YPt3As (space group I4mm), (100) surface, 4.0 Å film / MS-B86bl / work function: 3.80 eV
monoclinic Cd₄S₃Te (space group Cm, No. 8) / r²SCAN / density: 5.046 g/cm³ / mean distance to the nearest neighbour: 2.587 Å / lattice constant a: 15.79 Å / lattice constant b: 4.292 Å / lattice constant c: 7.390 Å / β of the conventional cell: 117.8 °
SrZn3 (space group R-3m), (11-20) surface, 6.5 Å film / OFR2 (remark: doubtful: it includes the strain energy of another functional's geometry) / surface energy: 0.86 J/m2
Rh2Pt (space group P-3m1), (0001) surface, 13.2 Å film / HSE03+SOC / theoretical band gap: 0.00 eV